Computed values

formula & symmetry & theory & result \\
\hline
Dy2PmNa3Te6 & #12 & r²SCAN+rVV10 & n-type DOS effective mass 1.2 m_0; effective density of states at the conduction band edge at 300 K 3.4e+19 per cm³; energy separation between the two lowest conduction bands 0.30 eV; effective hole mass 0.53 m_0; valence-band density-of-states effective mass 1.0 m_0; effective density of states at the valence band edge at 300 K 2.7e+19 per cm³ \\
K2HgReCl8 & P2/m & r²SCAN+rVV10 & n-type DOS effective mass 3.1 m_0; effective density of states at the conduction band edge at 300 K 1.3e+20 per cm³; gap to the next-higher conduction band in the same spin channel 0.29 eV; effective hole mass 18 m_0; valence-band density-of-states effective mass 11 m_0; effective density of states at the valence band edge at 300 K 8.6e+20 per cm³ \\
In4SnSe4 & Pa-3 & r²SCAN+rVV10 & n-type DOS effective mass 0.14 m_0; effective density of states at the conduction band edge at 300 K 1.4e+18 per cm³; energy separation between the two lowest conduction bands 0.61 eV; effective hole mass 1.1 m_0; valence-band density-of-states effective mass 2.4 m_0; effective density of states at the valence band edge at 300 K 9.1e+19 per cm³ \\
C8H12Br4Se & P-1 & r²SCAN+rVV10 & n-type DOS effective mass 3.0 m_0; effective density of states at the conduction band edge at 300 K 1.3e+20 per cm³; energy separation between the two lowest conduction bands 0.04 eV; effective hole mass 11 m_0; valence-band density-of-states effective mass 7.9 m_0; effective density of states at the valence band edge at 300 K 5.6e+20 per cm³ \\
AcUZrS6 & P-31c & r²SCAN+rVV10 & n-type DOS effective mass 9.7 m_0; effective density of states at the conduction band edge at 300 K 7.6e+20 per cm³; gap to the next-higher conduction band in the same spin channel 0.00 eV; valence-band density-of-states effective mass 24 m_0; effective density of states at the valence band edge at 300 K 3e+21 per cm³; energy separation to the next valence band of the same spin 0.00 eV \\
Mo2BiKO8 & #164 & r2SCAN & n-type DOS effective mass 4.0 m_0; effective density of states at the conduction band edge at 300 K 2e+20 per cm³; energy separation between the two lowest conduction bands 0.00 eV; effective hole mass 3.0 m_0; valence-band density-of-states effective mass 4.9 m_0; effective density of states at the valence band edge at 300 K 2.7e+20 per cm³ \\
Ac2AgCsF8 & #10 & r2SCAN & n-type DOS effective mass 0.72 m_0; effective density of states at the conduction band edge at 300 K 1.5e+19 per cm³; energy separation between the two lowest conduction bands 2.24 eV; effective hole mass 26 m_0; valence-band density-of-states effective mass 14 m_0; effective density of states at the valence band edge at 300 K 1.4e+21 per cm³ \\
C24H26N4Ni2O16 & #2 & r²SCAN+rVV10 & n-type DOS effective mass 9.9 m_0; effective density of states at the conduction band edge at 300 K 7.9e+20 per cm³; gap to the next-higher conduction band in the same spin channel 0.09 eV; valence-band density-of-states effective mass 19 m_0; effective density of states at the valence band edge at 300 K 2e+21 per cm³; energy separation to the next valence band of the same spin 0.43 eV \\